Q: What does HISS give for the (010) facet of ordered Cd0.5Hg0.5Se0.5Te0.5 in Pmc21 (d_slab = 7.7 Å)?
A: The E_vac − E_CBM is 3.9 eV.

Q: What does PBEsol give for Pd2PtLa2 in Immm?
A: The electronic density of states near the Fermi level (within about 0.2 eV) is 0.560 states/eV per atom.

Task: estimate the DD-r2SCANH result for a neutral As monovacancy in ordered In0.25Al0.75P0.75As0.25 in Cm (periodic cell with 48 atoms).
Answer: calculated occupied-unoccupied gap 1.124 eV, M_tot per cell 1 μB and maximum local spin moment 0.122 μB

Q: What does HSE06 give for P substituting for Se (4-fold site) in PbCd3Se2Te2 in Cm (1 in 8) (remark: doubtful: a missing or small moment may come from starting with too little spin, or none)?
A: The calculated widest DOS gap near the Fermi level EF is 0.742 eV, the calculated occupied-unoccupied gap is 0.000 eV, the M_tot per cell is 0.000 μB and the maximum local spin moment is 0.000 μB.

Q: What does PET-OMat-S (machine-learned potential) give for the (100) facet of Pt6IrFe in I4/mmm (d_slab = 7.7 Å)?
A: The surface energy is 2.1 J m⁻².

Task: estimate the HSE06 result for Ba2Ga2O5 in C2/m.
Answer: average distance d_avg from Ga to the 5 nearest atoms 1.954 Å

Task: estimate the r2SCAN result for a neutral In monovacancy in Al3Ga2InP6 in P3m1 (periodic cell with 48 atoms) (remark: doubtful: the moment doesn't fit the electron count, so bands are partly filled on this k-mesh).
Answer: M_tot per cell 1.157 μB and maximum local spin moment 0.431 μB

Q: What does optB88-vdW give for a neutral Cu monovacancy (9-fold site) in Ga6Cu4La in P-6m2 (vs. pure elements, 33 atoms/cell) (remark: doubtful: it includes the strain energy of another functional's geometry)?
A: The E_form is 0.0 eV.

Task: estimate the r2SCAN result for the (0001) facet of Ni2IrSc4 in R-3m (d_slab = 14.4 Å).
Answer: workfunction 2.6 eV

Task: estimate the rev-vdW-DF2 result for an ultrathin sheet of ordered HfS1.75Se0.25 in Cm (1 monolayer).
Answer: ionisation energy 6.5 eV

Q: What does HSE06 give for the (11-20) facet of Sn2Pd4YMg in R-3m (d_slab = 9.2 Å) (remark: doubtful: it includes the strain energy of another functional's geometry)?
A: The surface energy is 1.0 J m⁻².

Q: What does HSE06 give for the (100) facet of ordered Cd0.2Hg0.4Zn0.4Se in I-4m2 (d_slab = 8.3 Å)?
A: The calculated lowest direct bandgap is 1.739 eV.

Task: estimate the PBEsol result for a neutral Sr monovacancy in CrSr2BaF8 in P-1 (periodic cell with 36 atoms).
Answer: M_tot per cell 10 μB and maximum local spin moment 3.135 μB

Task: estimate the HSE06 result for a Ga substitutional on Si (site 7 of 12) in SnSi6 in R3m (with 2.08% gallium).
Answer: calculated widest DOS gap near the Fermi level EF 0.459 eV and calculated occupied-unoccupied gap 0.000 eV

Q: What does r2SCAN+D3(BJ)-ATM+SOC give for the (100) facet of AlPtCa in Pnma (d_slab = 7.1 Å)?
A: The electronic density of states near the Fermi level (within about 0.2 eV) is 0.654 states/eV per atom.

Task: estimate the vdW-DF3-opt1 result for Cd substituting for Nb (12-fold site) in Nb3B2 in P4/mbm (1 in 18).
Answer: electronic density of states near the Fermi level (within about 0.4 eV) 0.346 states/eV per atom

Q: What does MEAM (force field) give for WNi2 in P6/mmm?
A: The atomic volume is 12 Å³ per atom.

Task: estimate the HSE06 result for neutral antisite In on the Pt sublattice (next to 4 In and 8 Pt) in InPt6W in P4/mmm (vs. pure elements, 32 atoms/cell) (remark: doubtful: it includes the strain energy of another functional's geometry).
Answer: E_form 1.0 eV

Q: What does PET-OMat-S (machine-learned potential) give for the (11-20) facet of GaZnAu4Sc2 in R-3m (d_slab = 4.6 Å)?
A: The surface energy is 0.9 J m⁻².

Q: What does PBEsol give for the (10-10) surface of PdSn in P63/mmc (14.1 Å film)?
A: The surface energy is 1.1 J m⁻².

Q: What does r2SCAN give for In2Sc2YN5 in C2/m?
A: The atomic volume is 13 Å³ per atom.

Q: What does PBEsol give for Al4BaSeS6 in Pm (near pair)?
A: The calculated widest DOS gap near the Fermi level EF is 2.609 eV and the calculated occupied-unoccupied gap is 2.609 eV.

Q: What does WC give for ordered CaAuMg1.5Zn0.5Ga in C2 (remark: doubtful: it includes the strain energy of another functional's geometry)?
A: The mixing enthalpy with respect to I4mm CaAuZn2Ga and I4mm CaAuMg2Ga is -17.57 meV atom⁻¹.

Task: estimate the PBEsol result for Cd substituting for In in antiperovskite La3InO in Pm-3m (1 in 8).
Answer: energy of substitution 0.7 eV

Task: estimate the HSE06+D3(BJ) result for a neutral Sb self-interstitial in Bi4Sb2SeTe8 in P3m1 (periodic cell with 45 atoms).
Answer: calculated widest DOS gap near the Fermi level EF 0.500 eV and calculated occupied-unoccupied gap 0.000 eV

Task: estimate the PBEsol result for the (100) facet of Ti2Te3 in C2/m (d_slab = 18.0 Å).
Answer: electronic density of states near the Fermi level (within about 0.2 eV) 0.835 states/eV per atom

Q: What does HISS give for a sheet of InGa5Te3Se3 in Cm (1 layer)?
A: The calculated electronic band gap is 2.6 eV.

Task: estimate the r2SCAN+D4 result for a neutral S monovacancy (site 2 of 2) in ordered Hg0.2Zn0.8S0.4Te0.6 in R3m (vs. pure elements, 40 atoms/cell).
Answer: E_form 4.0 eV

Q: What does PBEsol give for Al substituting for Fe in bcc Fe in Im-3m (1 in 32)?
A: The a-axis length is 2.792 Å, the average distance from the dopant site to its 8 nearest neighbors is 2.462 Å and the change in cell volume per atom is 0.559 %.

Q: What does HSE06 give for a Pt substitutional on Ir in Zn5Ag2Ir in C2/m (substitution level 1/4)?
A: The electronic density of states near the Fermi level (within about 0.4 eV) is 0.244 states/eV per atom.

Task: estimate the TM result for Pt substituting for Pd in Sc4Ru3Pd in P4/mmm (1 in 4) (remark: doubtful: it includes the strain energy of another functional's geometry).
Answer: energy of substitution -0.7 eV

Q: What does r2SCAN give for ordered Mg0.75Cd0.25Se in P-43m?
A: The atomic volume is 27 Å³ per atom.